Q: What does PBEsol give for Li2B4N5H (Pnma)?
A: The crystallographic density D_x is 1.98 g cm⁻³.